hydroxylated wurtzite ZnO(0001), with 5.6 bridging OH per nm², surface Zn atom (bonded to 3 O, and to N of the adsorbate; 1.0 Å below the adsorbate-free surface's top heavy atom) beside the adsorbed product of the step O-H* + Ta(NMe2)5 → O-Ta(NMe2)4* + HNMe2, coverage 0.92 per nm²
functional: PBEsol ΔSCF on r²SCAN+rVV10 geometries
remark: its lab check passed, but had no case like this; the slab has an unscreened polarization field; the slab's own field lowers the top's lines by roughly 0.2 eV against the substrate's; its calibration, in a metal, may not carry over; the product may have lower forms
E_B(Zn 2p3/2) (adsorbate-free surface E_vac = 0, calibrated to one experimental line): 1024.06 eV